{"formula": "Li2ZnSiSeSTe2", "sg": "P1", "xc": "SOGGA", "directionally averaged hole effective mass (harmonic mean) [m_e]": 0.834, "maximum phonon frequency at Γ (simulation cell) [cm⁻¹]": 482.2, "mixing energy relative to Li2ZnSiSe2Te2 and Li2ZnSiS2Te2 in the C2 structure [meV per atom]": 1.322}
{"formula": "Ba4Au3", "sg": "R-3m, No. 166", "xc": "PET-OMat-S (machine-learned potential)", "formation energy [eV/atom]": -0.60}
{"formula": "NaTl2BiI6", "sg": "R3, No. 146", "case": "point defect Se_I (site 1 of 2), substituted fraction x = 1/18", "xc": "HSE06", "computed largest Eg near the Fermi energy [eV]": 1.953, "computed energy of the lowest unoccupied state relative to the highest occupied state [eV]": 0.881, "net μ_spin per cell [μB]": 1, "maximum local spin moment [μB]": 0.380}
{"formula": "(100) B19′ NiTi surface", "case": "5.6 Å thick layer", "xc": "PBEsol", "specific surface energy [J/m2]": 2.35}
{"formula": "Sc3Ir2Sn", "sg": "P4/mmm", "case": "neutral Sn-on-Ir antisite, 24-atom cell", "xc": "PBEsol", "DOS near EF (about ±0.4 eV) [states/eV per atom]": 0.481}
{"formula": "RbKLi2Se2", "sg": "P4mm", "case": "neutral K vacancy, 48-atom cell, from the pure elements", "xc": "AM05", "remark": "doubtful: it includes the strain energy of another functional's geometry", "E_form [eV]": 2.41}
{"formula": "La2Pt3NiIn2", "sg": "P3m1", "case": "(11-20) surface, 9.1 Å film", "xc": "HISS", "DOS near EF (about ±0.2 eV) [states/eV per atom]": 0.402}
{"formula": "Cs2SnHgBr6", "sg": "R-3", "xc": "r2SCAN+rVV10", "remark": "doubtful: it includes the strain energy of another functional's geometry", "formation energy [eV/atom]": -1.46}
{"formula": "Cu2OCl2", "sg": "Fddd, No. 70", "xc": "PBEsol", "DOS near EF (about ±0.4 eV) [states/eV per atom]": 0.682}
{"formula": "NaBa3TaO6", "sg": "R-3c, No. 167", "case": "point defect Zr_Ta, substituted fraction x = 1/4", "xc": "HSE06", "computed largest Eg near the Fermi energy [eV]": 4.790, "computed energy of the lowest unoccupied state relative to the highest occupied state [eV]": 0.000, "net μ_spin per cell [μB]": 1, "maximum local spin moment [μB]": 0.134}
{"formula": "Na2TlNbO4", "sg": "I-42m, No. 121", "case": "point defect Ta_Nb, substituted fraction x = 1/4", "xc": "r2SCAN", "a [Å]": 5.880, "unit-cell edge length c [Å]": 7.610, "average bond length at the dopant site (4 nearest neighbors) [Å]": 1.864, "ΔV_atom/V_atom [%]": 0.122}
{"formula": "yttrium hypocarbide electride", "sg": "R-3m, No. 166", "xc": "PBEsol", "formation energy [eV/atom]": -0.33}
{"formula": "Sc4TiN4", "sg": "I4/m, No. 87", "xc": "r2SCAN", "DOS near EF (about ±0.4 eV) [states/eV per atom]": 0.427}
{"formula": "TiN3Cl3", "sg": "P-1, No. 2", "case": "point defect I_Cl (site 2 of 3), substituted fraction x = 1/12", "xc": "r2SCAN+D3(BJ)", "energy of substitution [eV]": 1.07}
{"formula": "(100) Pb2OF2 surface", "sg": "P42/nmc, No. 137", "case": "8.2 Å thick layer", "xc": "PBEsol", "specific surface energy [J/m2]": 0.31}
{"formula": "In3AlAsSb3", "sg": "Amm2", "case": "Pb substituting for Al, 1 in 4", "xc": "r2SCAN", "computed energy of the lowest unoccupied state relative to the highest occupied state [eV]": 0.000}
{"formula": "(001) Mg5Rh4Ga2 surface", "sg": "P-1, No. 2", "case": "22.4 Å thick layer", "xc": "r2SCAN", "specific surface energy [J/m2]": 1.69}
{"formula": "Mg2Zn2Al", "sg": "P4/mbm, No. 127", "xc": "PBEsol", "volume per atom [Å³/atom]": 18.0}
{"formula": "scheelite-type BaWO4", "sg": "I41/a", "case": "Se substituting for O, 12.5% Se", "xc": "MS0", "computed largest Eg near the Fermi energy [eV]": 3.450, "computed energy of the lowest unoccupied state relative to the highest occupied state [eV]": 3.450}
{"formula": "Hf3NbAl8", "sg": "Cm, No. 8", "case": "point defect Ga_Al (site 2 of 4), substituted fraction x = 1/24", "xc": "HSE06", "energy of substitution [eV]": 0.03}
{"formula": "FeSbSe", "sg": "P21/c", "case": "(010) surface, 9.0 Å film", "xc": "HISS", "EA [eV]": 4.38}
{"formula": "Sn4Se4S", "sg": "Cm, No. 8", "xc": "MACE-MPA-0 (machine-learned potential)", "volume per atom [Å³/atom]": 27.4}
{"formula": "InAl2Ga2P3As2", "sg": "Cm, No. 8", "xc": "HSE06", "density [g/cm^3]": 4.104, "avg. NN distance rNN [Å]": 2.396, "a [Å]": 20.68, "length of lattice vector b [Å]": 3.978, "unit-cell edge length c [Å]": 5.634, "interaxial angle β in the conventional cell [deg]": 105.8}
{"formula": "(110) Sr4Mg3Zn2 surface", "sg": "C2/m, No. 12", "case": "4.3 Å thick layer", "xc": "HSE06", "remark": "doubtful: it includes the strain energy of another functional's geometry", "specific surface energy [J/m2]": 0.57}